Simulation summary

According to DFT-r2SCAN, orthorhombic RuTaB (Pmma) has a Wulff shape elongation of 1.03, a flatness of the equilibrium crystal habit of 1.01, a relative area of the most exposed facet family in the Wulff construction of 39 %, a weighted surface energy γ̄ (Wulff shape) of 2.961 J m-2, a nanoparticle formation energy (size 5 nm) of -0.389 eV per atom and a sphericity (Wulff construction) of 0.95.